When Y2Pt4P3 in No. 119 is calculated with r²SCAN, the mean Bader basin volume V_Bader of Y is 14.6 Å3, the mean Bader basin volume V_Bader of Pt is 21.2 Å3 and the mean Bader basin volume V_Bader of P is 15.1 Å3.
We ran r²SCAN on V3MoCr2 in No. 123 and found that its magnetization M is 0.00 μ_B/atom.
We ran r²SCAN+rVV10 on Y5Ge2Sb2 in Cmce and found that its Fermi-level density of states g(EF) in the presence of SOC is 0.77 per eV per atom.
We ran r²SCAN+rVV10 on Gd(NO3)3 in P21/c and found that its stiffness coefficient c46 is -1.0 GPa.
We ran r²SCAN on KHg2-type SrAl2 (remark: metallic, and in good metals electrons carry most of the heat) and found that its electronic thermal conductivity from the Wiedemann–Franz law at 300 K is 27 W/mK, its Pugh ratio (K/G) is 1.28, its compressional wave velocity is 5.57 km s⁻¹, its shear wave velocity is 3.45 km s⁻¹, its average elastic wave velocity vm is 3.80 km s⁻¹, its T_Debye is 386 K and its κL,min is 0.81 W/mK.
We ran r²SCAN+U shifted to the HSE06 gap on LiZnFeF6 in No. 150 and found that its static index of refraction (electronic only) is 1.54, its ε∞ is 2.39, its n at 589 nm is 1.56, its long-wavelength birefringence is 0.004, its birefringence at a wavelength of 589 nm is 0.003 and its Abbe's number is 46.
We ran r²SCAN on CsHgBeF6 in No. 5 and found that its hole effective mass along a* is 40 m_e.
When K5Ti2F12 in P1 is calculated with r²SCAN+U, the mean Bader basin volume V_Bader of K is 19.7 Å3, the mean Bader basin volume V_Bader of Ti is 7.2 Å3 and the mean Bader basin volume V_Bader of F is 16.8 Å3.
We ran r²SCAN on Ba6RhAg2Au in No. 14 and found that its Fermi-level density of states g(EF) in the presence of SOC is 0.67 per eV per atom.
When Ta2W3Mo2 in No. 166 is calculated with r²SCAN, the Ta 5d PDOS at EF (states/eV/Ta atom) is 0.34, the W 5d PDOS at EF (states/eV/W atom) is 0.30 and the Mo 4d PDOS at EF (states/eV/Mo atom) is 0.29.
We ran r²SCAN shifted to the HSE06 gap on Cs2NaIrH6 in No. 164 and found that its RI at 589 nm (polarization ⊥ c) is 1.79 and its nc(589 nm) is 1.77.
When the 99Ru Mössbauer spectrum of Ca4RuIr2 in C2/m is calculated with r²SCAN, the Ru isomer shift relative to Ru metal is 0.23 mm/s, the quadrupolar coupling constant at the Ru nucleus is 0.77 mm/s, the EFG tensor eigenvalue Vzz for Ru is 9.94 ×10²¹ V/m² and the asymmetry parameter of the electric field gradient at Ru is 0.01.
We ran r²SCAN+rVV10 on ruthenium-99 Mössbauer spectra of Y6RuBr10 in No. 2 and found that its Ru isomer shift relative to Ru metal is 0.57 mm/s, its quadrupolar coupling constant at the Ru nucleus is -1.65 mm/s, its EFG tensor eigenvalue Vzz for Ru is -21.3 ×10²¹ V/m² and its asymmetry parameter of the electric field gradient at Ru is 0.13.
When PdAu in Pmma is calculated with r²SCAN, the plasma frequency ωp is 5.49 eV, the rms band velocity at the Fermi level is 5.68 ×10⁵ m/s, the ρ0 × λ is 11.8 ×10⁻¹⁶ Ω m², the minimum plasma energy ħω_p is 4.96 eV, the ħω_p (max) is 6.27 eV and the ρλ product along the best axis is 8.15 ×10⁻¹⁶ Ω m².
We ran r²SCAN on TlEuMo2O8 in No. 60 and found that its EFG tensor eigenvalue Vzz for Tl is 5.40 ×10²¹ V/m², its asymmetry parameter of the electric field gradient at Tl is 0.76, its EFG tensor eigenvalue Vzz for Mo is -8.68 ×10²¹ V/m², its asymmetry parameter of the electric field gradient at Mo is 0.34, its Mo quadrupolar coupling constant CQ (absolute value) is 4.62 MHz and its highest NQR transition frequency for Mo is 1.36 MHz.
When Th2NpN5 in No. 15 is calculated with r²SCAN, the EFG tensor eigenvalue Vzz for Th is 44.2 ×10²¹ V/m², the asymmetry parameter of the electric field gradient at Th is 0.52, the Th quadrupolar coupling constant CQ (absolute value) is 3327 MHz and the highest NQR transition frequency for Th is 953 MHz.